Compound  Symmetry  Method  Remark  Formation energy per atom [eV per atom]
SrFCl  P4/nmm  SevenNet-l3i5 (machine-learned potential)  -  -3.3
Sc2ZnSiO6  P2_1/c  SevenNet-0+D3(BJ) (machine-learned potential)  -  -2.9
Mn4SeTe3  P4mm  vdW-DF-cx  not the ground state  0.0
Ge2Y2O5  P-3m1  r2SCAN  doubtful: it includes the strain energy of another functional's geometry  -2.2
MgZnTi2O6  R3  PBE  -  -2.6
Ti4VCN4  R3m  optB88-vdW  doubtful: it includes the strain energy of another functional's geometry  -1.7
Ga8As5Sb3  Cm  PBE  -  -0.2
Mg2Mn4S5Se  P3m1  PBE  doubtful  -0.8
Hg3SeTe2  P3m1  PBEsol+D3  -  -0.1
Ta4Si3Ge  Pmmm  PBEsol  -  -0.3
NdAuPb intermetallic  P6_3mc  SevenNet-0 (machine-learned potential)  -  -0.7
Li5Co2Mn5O12 (lithium cobalt manganese oxide)  C2  PBE+U  -  -2.0
TiAlN (titanium aluminum nitride)  I-4m2  PBE  -  -0.8
YNi2B2 (yttrium nickel boride)  C2/c  PBE  -  -0.6
CoPtAl2 intermetallic  Fm-3m  PBE  -  -0.8
LaAlSi (lanthanum aluminum silicide)  I4_1md  PBE  -  -0.7